Calculated properties

- Sn4As3S (Cmmm), neutral S_Sn (next to 5 As and 1 S), supercell size: 32 atoms: DFT-r2SCAN DOS within ~0.4 eV of E_F 0.370 states/eV per atom
- WCoGe (P-62m), (10-10) surface, 5.2 Å film: DFT-r2SCAN calculated band gap E_g 0.00 eV
- SrNi11AuB6 (Cm): DFT-PBEsol DOS within ~0.4 eV of E_F 0.491 states/eV per atom
- Ti2AlO5 (001) (Cmcm), film 9.7 angstroms in thickness: optPBE-vdW (remark: doubtful: it includes the strain energy of another functional's geometry) surface energy per unit area 1.55 J/m²
- CaScNi2Al4 (Amm2), Cd_Ca, 1 in every 4 substituted: HSE12 DOS within ~0.4 eV of E_F 0.330 states/eV per atom
- Ga6Te4SeS (Cm), sheet, 1 layer: rVV10 energy of cleavage 0.33 J/m²
- zinc tetracyanoborate (P-3m1), sheet, 1 monolayer: r2SCAN+D3(BJ) electron affinity (EA) 4.43 eV
- NbSi (P213), neutral H_i, supercell size: 32 atoms: DFT-HSE06 DOS within ~0.4 eV of E_F 0.304 states/eV per atom
- TaV2Si6 (C222): DFT-r2SCAN a 4.650 Å, cell parameter along the b axis 7.982 Å, cell length c 6.403 Å
- ordered Cd4.5Zn6.5AlO12 (P3), dopants on mutually distant sites: r2SCAN+rVV10 (remark: doubtful: the moment doesn't fit the electron count, so bands are partly filled on this k-mesh) M_tot per cell 0.592 μ_B, largest single-site spin moment (m_max) 0.032 μ_B
- V4AlSe8 (001) (F-43m), film 15.1 angstroms in thickness: DFT-HSE06 (remark: doubtful: it includes the strain energy of another functional's geometry) surface energy per unit area -0.24 J/m²
- Ba3Ti2PbO9 (Amm2), neutral V_Ti, supercell size: 30 atoms: DFT-PBEsol average displacement of first-nearest-neighbor atoms away from the defect site 0.146 Å, max. displacement of host atoms 0.411 Å
- NaLi2CrO4 (100) (I-42m), film 12.5 angstroms in thickness: DFT-PBEsol magnetic moment 0.12 μB per atom
- ε-Fe5Al8: BEEF-vdW DOS within ~0.4 eV of E_F 0.519 states/eV per atom, degree of spin polarisation around E_F -52.70 %, largest single-site spin moment (m_max) 1.871 μ_B
- Nb9Ni2Pt16 (C2/m), intermediate defect pair: DFT-HSE06 DOS within ~0.4 eV of E_F 0.455 states/eV per atom
- Ta3Ag2 (I4/mmm), (110) surface, 7.1 Å film: DFT-HSE06 (remark: doubtful: it includes the strain energy of another functional's geometry) surface energy per unit area 1.99 J/m²
- CdHgZn4S6 (P3m1), neutral H interstitial, 36-atom cell, from the pure elements: MACE-MPA-0+D3(BJ) (machine-learned potential) defect formation enthalpy ΔH_f 0.90 eV
- Cs3Ag3As2 (R-3m): DFT-r2SCAN bulk elastic modulus 21 GPa
- La4SnSe3 (100) (I4/mmm), film 6.1 angstroms in thickness: DFT-HSE06 calculated band gap E_g 0.00 eV
- CaPbTi2O6 (Amm2), neutral Ti interstitial, 40-atom cell: DFT-PBEsol max. displacement of host atoms 0.549 Å
- NaAg3ZrSe4 (P-43m): DFT-PBEsol effective mass of electrons 0.25 m_0
- TaIrSi (001) (Pnma), film 10.9 angstroms in thickness: DFT-PBEsol work function φ 4.58 eV
- Ca2Au3InGa4 (P-4m2): DFT-r2SCAN DOS within ~0.4 eV of E_F 0.397 states/eV per atom
- Sn3Te4 (R-3m), As substituting for Sn (site 2 of 2), 1 in 12: PET-OMAD-S (machine-learned potential) (remark: doubtful: it includes the strain energy of another functional's geometry) substitution energy 0.48 eV